First-principles data

With DFT-r2SCAN, we obtain for Sc2AlN (P63/mmc) (spin-orbit: if heavy) a phonon-limited resistivity at room temperature along the most conductive direction (r2SCAN, with any spin-orbit correction) of 26.65 micro-ohm cm, a resistivity anisotropy ρ_max/ρ_min (r2SCAN, with any spin-orbit correction) of 3.80, a Ziman resistivity ρe-ph at T = 77 K (r²SCAN plus SOC correction, if any) of 5.51 micro-ohm cm, a r2SCAN phonon-limited temperature coefficient of resistivity α at room temperature with any correction for spin-orbit coupling of 0.375 % per K, a Drude relaxation time at room temperature (r2SCAN, with any spin-orbit correction) of 7.8 fs and a plasma energy ħω_p calculated with r2SCAN, including any SOC shift of 4.22 eV.

Calculations on MgTiB4 (P6/mmm) (spin-orbit: if heavy) with DFT-r2SCAN yield a phonon-limited resistivity at room temperature along the most conductive direction (r2SCAN, with any spin-orbit correction) of 6.17 micro-ohm cm, a resistivity anisotropy ρ_max/ρ_min (r2SCAN, with any spin-orbit correction) of 3.93, a Ziman resistivity ρe-ph at T = 77 K (r²SCAN plus SOC correction, if any) of 0.13 micro-ohm cm, a phonon-limited temperature coefficient of resistivity α (300 K) of 0.627 % per K, a Drude relaxation time at room temperature (r2SCAN, with any spin-orbit correction) of 32.2 fs and a plasma energy ħω_p calculated with r2SCAN, including any SOC shift of 4.31 eV.

With DFT-r2SCAN, we obtain for ScNbB4 (P6/mmm) (spin-orbit: if heavy) a phonon-limited resistivity at room temperature along the most conductive direction (r2SCAN, with any spin-orbit correction) of 6.90 micro-ohm cm, a resistivity anisotropy ρ_max/ρ_min (r2SCAN, with any spin-orbit correction) of 1.76, a Ziman resistivity ρe-ph at T = 77 K of 0.35 micro-ohm cm, a r2SCAN phonon-limited temperature coefficient of resistivity α at room temperature with any correction for spin-orbit coupling of 0.525 % per K, a Drude relaxation time at room temperature (r2SCAN, with any spin-orbit correction) of 30.9 fs and a plasma energy ħω_p calculated with r2SCAN, including any SOC shift of 4.43 eV.

Calculations on Zr3BeB3N (R3m) (spin-orbit: if heavy) with DFT-r2SCAN yield a phonon-limited resistivity at room temperature along the most conductive direction (r2SCAN, with any spin-orbit correction) of 13.05 micro-ohm cm, a resistivity anisotropy ρ_max/ρ_min (r2SCAN, with any spin-orbit correction) of 1.41, a Ziman resistivity ρe-ph at T = 77 K (r²SCAN plus SOC correction, if any) of 0.90 micro-ohm cm, a r2SCAN phonon-limited temperature coefficient of resistivity α at room temperature with any correction for spin-orbit coupling of 0.489 % per K, a τ_Drude(300 K) of 26.1 fs and an unscreened plasma frequency ωp from the r²SCAN functional of 3.40 eV.

With DFT-r2SCAN, we obtain for La2Zn5Si3 (P4mm) (spin-orbit: if heavy) a phonon-limited resistivity at room temperature along the most conductive direction (r2SCAN, with any spin-orbit correction) of 26.79 micro-ohm cm, a resistivity anisotropy ρ_max/ρ_min (r2SCAN, with any spin-orbit correction) of 1.63, a Ziman resistivity ρe-ph at T = 77 K (r²SCAN plus SOC correction, if any) of 5.12 micro-ohm cm, a r2SCAN phonon-limited temperature coefficient of resistivity α at room temperature with any correction for spin-orbit coupling of 0.363 % per K, a Drude relaxation time at room temperature (r2SCAN, with any spin-orbit correction) of 18.1 fs and a plasma energy ħω_p calculated with r2SCAN, including any SOC shift of 2.96 eV.

Calculations on Be12BC5 (P-3m1) (spin-orbit: if heavy) with DFT-r2SCAN yield a phonon-limited resistivity at room temperature along the most conductive direction (r2SCAN, with any spin-orbit correction) of 21.66 micro-ohm cm, a resistivity anisotropy ρ_max/ρ_min (r2SCAN, with any spin-orbit correction) of 1.31, a Ziman resistivity ρe-ph at T = 77 K (r²SCAN plus SOC correction, if any) of 0.28 micro-ohm cm, a phonon-limited temperature coefficient of resistivity α (300 K) of 0.641 % per K, a Drude relaxation time at room temperature (r2SCAN, with any spin-orbit correction) of 24.9 fs and a plasma energy ħω_p calculated with r2SCAN, including any SOC shift of 2.89 eV.

With DFT-r2SCAN, we obtain for Zr3B3N (R-3m) (spin-orbit: if heavy) a phonon-limited resistivity at room temperature along the most conductive direction (r2SCAN, with any spin-orbit correction) of 22.50 micro-ohm cm, a resistivity anisotropy ρ_max/ρ_min (r2SCAN, with any spin-orbit correction) of 1.43, a Ziman resistivity ρe-ph at T = 77 K (r²SCAN plus SOC correction, if any) of 2.17 micro-ohm cm, a r2SCAN phonon-limited temperature coefficient of resistivity α at room temperature with any correction for spin-orbit coupling of 0.448 % per K, a τ_Drude(300 K) of 16.9 fs and an unscreened plasma frequency ωp from the r²SCAN functional of 3.40 eV.

With DFT-r2SCAN, we obtain for Ti2GaGe3 (C2) (spin-orbit: if heavy) a phonon-limited resistivity at room temperature along the most conductive direction (r2SCAN, with any spin-orbit correction) of 17.05 micro-ohm cm, a resistivity anisotropy ρ_max/ρ_min (r2SCAN, with any spin-orbit correction) of 1.29, a Ziman resistivity ρe-ph at T = 77 K (r²SCAN plus SOC correction, if any) of 2.71 micro-ohm cm, a r2SCAN phonon-limited temperature coefficient of resistivity α at room temperature with any correction for spin-orbit coupling of 0.372 % per K, a Drude relaxation time at room temperature (r2SCAN, with any spin-orbit correction) of 9.5 fs and a plasma energy ħω_p calculated with r2SCAN, including any SOC shift of 5.10 eV.

With DFT-r2SCAN, we obtain for copper dialuminide (P4/mmm) a phonon-limited resistivity at room temperature along the most conductive direction (r2SCAN, with any spin-orbit correction) of 4.70 micro-ohm cm.

Calculations on Sc2InAl5 (P4/mmm) (spin-orbit: if heavy) with DFT-r2SCAN yield a phonon-limited resistivity at room temperature along the most conductive direction (r2SCAN, with any spin-orbit correction) of 7.98 micro-ohm cm, a resistivity anisotropy ρ_max/ρ_min (r2SCAN, with any spin-orbit correction) of 1.04, a Ziman resistivity ρe-ph at T = 77 K (r²SCAN plus SOC correction, if any) of 0.75 micro-ohm cm, a r2SCAN phonon-limited temperature coefficient of resistivity α at room temperature with any correction for spin-orbit coupling of 0.398 % per K, a Drude relaxation time at room temperature (r2SCAN, with any spin-orbit correction) of 19.0 fs and a plasma energy ħω_p calculated with r2SCAN, including any SOC shift of 5.61 eV.

With DFT-r2SCAN, we obtain for YBC5 (Amm2) (spin-orbit: if heavy) a phonon-limited resistivity at room temperature along the most conductive direction (r2SCAN, with any spin-orbit correction) of 16.47 micro-ohm cm, a resistivity anisotropy ρ_max/ρ_min (r2SCAN, with any spin-orbit correction) of 2.24, a Ziman resistivity ρe-ph at T = 77 K (r²SCAN plus SOC correction, if any) of 1.93 micro-ohm cm, a r2SCAN phonon-limited temperature coefficient of resistivity α at room temperature with any correction for spin-orbit coupling of 0.472 % per K, a Drude relaxation time at room temperature (r2SCAN, with any spin-orbit correction) of 17.2 fs and a plasma energy ħω_p calculated with r2SCAN, including any SOC shift of 3.33 eV.

Calculations on ScAlSi (Cmcm) (spin-orbit: if heavy) with DFT-r2SCAN yield a phonon-limited resistivity at room temperature along the most conductive direction (r2SCAN, with any spin-orbit correction) of 7.23 micro-ohm cm, a resistivity anisotropy ρ_max/ρ_min (r2SCAN, with any spin-orbit correction) of 3.39, a Ziman resistivity ρe-ph at T = 77 K (r²SCAN plus SOC correction, if any) of 1.56 micro-ohm cm, a r2SCAN phonon-limited temperature coefficient of resistivity α at room temperature with any correction for spin-orbit coupling of 0.385 % per K, a Drude relaxation time at room temperature (r2SCAN, with any spin-orbit correction) of 12.4 fs and a plasma energy ħω_p calculated with r2SCAN, including any SOC shift of 5.48 eV.

Calculations on Sc4As3Se (Pm-3m) (spin-orbit: if heavy) with DFT-r2SCAN yield a phonon-limited resistivity at room temperature along the most conductive direction (r2SCAN, with any spin-orbit correction) of 18.18 micro-ohm cm, a resistivity anisotropy ρ_max/ρ_min (r2SCAN, with any spin-orbit correction) of 1.00, a Ziman resistivity ρe-ph at T = 77 K of 1.84 micro-ohm cm, a r2SCAN phonon-limited temperature coefficient of resistivity α at room temperature with any correction for spin-orbit coupling of 0.386 % per K, a Drude relaxation time at room temperature (r2SCAN, with any spin-orbit correction) of 19.8 fs and a plasma energy ħω_p calculated with r2SCAN, including any SOC shift of 3.69 eV.

With DFT-r2SCAN, we obtain for dinickel germanide (Pnma) (spin-orbit: if heavy) a phonon-limited resistivity at room temperature along the most conductive direction (r2SCAN, with any spin-orbit correction) of 20.73 micro-ohm cm, a resistivity anisotropy ρ_max/ρ_min (r2SCAN, with any spin-orbit correction) of 1.18, a Ziman resistivity ρe-ph at T = 77 K (r²SCAN plus SOC correction, if any) of 3.70 micro-ohm cm, a r2SCAN phonon-limited temperature coefficient of resistivity α at room temperature with any correction for spin-orbit coupling of 0.359 % per K, a τ_Drude(300 K) of 12.8 fs and an unscreened plasma frequency ωp from the r²SCAN functional of 4.17 eV.

With DFT-r2SCAN, we obtain for ScAlB4 (P6/mmm) (spin-orbit: if heavy) a phonon-limited resistivity at room temperature along the most conductive direction (r2SCAN, with any spin-orbit correction) of 5.22 micro-ohm cm, a resistivity anisotropy ρ_max/ρ_min (r2SCAN, with any spin-orbit correction) of 1.92, a Ziman resistivity ρe-ph at T = 77 K (r²SCAN plus SOC correction, if any) of 0.23 micro-ohm cm, a r2SCAN phonon-limited temperature coefficient of resistivity α at room temperature with any correction for spin-orbit coupling of 0.549 % per K, a Drude relaxation time at room temperature (r2SCAN, with any spin-orbit correction) of 18.2 fs and a plasma energy ħω_p calculated with r2SCAN, including any SOC shift of 5.91 eV.

With DFT-r2SCAN, we obtain for Mg2Sc4Zr3N9 (Immm) (spin-orbit: if heavy) a phonon-limited resistivity at room temperature along the most conductive direction (r2SCAN, with any spin-orbit correction) of 17.13 micro-ohm cm, a resistivity anisotropy ρ_max/ρ_min (r2SCAN, with any spin-orbit correction) of 1.41, a Ziman resistivity ρe-ph at T = 77 K (r²SCAN plus SOC correction, if any) of 0.79 micro-ohm cm, a phonon-limited temperature coefficient of resistivity α (300 K) of 0.524 % per K, a Drude relaxation time at room temperature (r2SCAN, with any spin-orbit correction) of 21.7 fs and a plasma energy ħω_p calculated with r2SCAN, including any SOC shift of 3.30 eV.

With DFT-r2SCAN, we obtain for FeCoAlSi (F-43m) (spin-orbit: if heavy) a phonon-limited resistivity at room temperature along the most conductive direction (r2SCAN, with any spin-orbit correction) of 6.30 micro-ohm cm, a resistivity anisotropy ρ_max/ρ_min (r2SCAN, with any spin-orbit correction) of 1.00, a Ziman resistivity ρe-ph at T = 77 K (r²SCAN plus SOC correction, if any) of 0.39 micro-ohm cm, a r2SCAN phonon-limited temperature coefficient of resistivity α at room temperature with any correction for spin-orbit coupling of 0.444 % per K, a Drude relaxation time at room temperature (r2SCAN, with any spin-orbit correction) of 89.8 fs and a plasma energy ħω_p calculated with r2SCAN, including any SOC shift of 2.94 eV.

With DFT-r2SCAN, we obtain for ScTiB4 (Pmma) (spin-orbit: if heavy) a phonon-limited resistivity at room temperature along the most conductive direction (r2SCAN, with any spin-orbit correction) of 7.85 micro-ohm cm, a resistivity anisotropy ρ_max/ρ_min (r2SCAN, with any spin-orbit correction) of 1.38, a Ziman resistivity ρe-ph at T = 77 K (r²SCAN plus SOC correction, if any) of 0.25 micro-ohm cm, a r2SCAN phonon-limited temperature coefficient of resistivity α at room temperature with any correction for spin-orbit coupling of 0.548 % per K, a Drude relaxation time at room temperature (r2SCAN, with any spin-orbit correction) of 24.4 fs and a plasma energy ħω_p calculated with r2SCAN, including any SOC shift of 4.61 eV.

Calculations on Sc3MgB4N2 (R-3m) (spin-orbit: if heavy) with DFT-r2SCAN yield a phonon-limited resistivity at room temperature along the most conductive direction (r2SCAN, with any spin-orbit correction) of 19.05 micro-ohm cm, a resistivity anisotropy ρ_max/ρ_min (r2SCAN, with any spin-orbit correction) of 1.86, a Ziman resistivity ρe-ph at T = 77 K (r²SCAN plus SOC correction, if any) of 0.70 micro-ohm cm, a phonon-limited temperature coefficient of resistivity α (300 K) of 0.556 % per K, a Drude relaxation time at room temperature (r2SCAN, with any spin-orbit correction) of 20.5 fs and a plasma energy ħω_p calculated with r2SCAN, including any SOC shift of 3.25 eV.

With DFT-r2SCAN, we obtain for Fe4Co4BeAl3Si4 (P-43m) (spin-orbit: if heavy) a phonon-limited resistivity at room temperature along the most conductive direction (r2SCAN, with any spin-orbit correction) of 2.95 micro-ohm cm, a resistivity anisotropy ρ_max/ρ_min (r2SCAN, with any spin-orbit correction) of 1.00, a Ziman resistivity ρe-ph at T = 77 K (r²SCAN plus SOC correction, if any) of 0.18 micro-ohm cm, a r2SCAN phonon-limited temperature coefficient of resistivity α at room temperature with any correction for spin-orbit coupling of 0.457 % per K, a Drude relaxation time at room temperature (r2SCAN, with any spin-orbit correction) of 122.5 fs and a plasma energy ħω_p calculated with r2SCAN, including any SOC shift of 3.68 eV.

With DFT-r2SCAN, we obtain for ScBeSi (P-6m2) (spin-orbit: if heavy) a phonon-limited resistivity at room temperature along the most conductive direction (r2SCAN, with any spin-orbit correction) of 11.81 micro-ohm cm, a resistivity anisotropy ρ_max/ρ_min (r2SCAN, with any spin-orbit correction) of 1.45, a Ziman resistivity ρe-ph at T = 77 K (r²SCAN plus SOC correction, if any) of 0.82 micro-ohm cm, a r2SCAN phonon-limited temperature coefficient of resistivity α at room temperature with any correction for spin-orbit coupling of 0.431 % per K, a Drude relaxation time at room temperature (r2SCAN, with any spin-orbit correction) of 15.9 fs and a plasma energy ħω_p calculated with r2SCAN, including any SOC shift of 4.84 eV.

With DFT-r2SCAN, we obtain for Sc2MgTiB4N2 (R-3m) a phonon-limited resistivity at room temperature along the most conductive direction (r2SCAN, with any spin-orbit correction) of 14.10 micro-ohm cm.

With DFT-r2SCAN, we obtain for cobalt monogermanide (P-62m) (spin-orbit: if heavy) a phonon-limited resistivity at room temperature along the most conductive direction (r2SCAN, with any spin-orbit correction) of 2.33 micro-ohm cm, a resistivity anisotropy ρ_max/ρ_min (r2SCAN, with any spin-orbit correction) of 23.07, a Ziman resistivity ρe-ph at T = 77 K (r²SCAN plus SOC correction, if any) of 0.90 micro-ohm cm, a r2SCAN phonon-limited temperature coefficient of resistivity α at room temperature with any correction for spin-orbit coupling of 0.371 % per K, a Drude relaxation time at room temperature (r2SCAN, with any spin-orbit correction) of 30.2 fs and a plasma energy ħω_p calculated with r2SCAN, including any SOC shift of 5.01 eV.

With DFT-r2SCAN, we obtain for Zr3C2N (P-3m1) (spin-orbit: if heavy) a phonon-limited resistivity at room temperature along the most conductive direction (r2SCAN, with any spin-orbit correction) of 10.50 micro-ohm cm, a resistivity anisotropy ρ_max/ρ_min (r2SCAN, with any spin-orbit correction) of 1.72, a Ziman resistivity ρe-ph at T = 77 K (r²SCAN plus SOC correction, if any) of 0.70 micro-ohm cm, a r2SCAN phonon-limited temperature coefficient of resistivity α at room temperature with any correction for spin-orbit coupling of 0.496 % per K, a Drude relaxation time at room temperature (r2SCAN, with any spin-orbit correction) of 15.1 fs and a plasma energy ħω_p calculated with r2SCAN, including any SOC shift of 5.16 eV.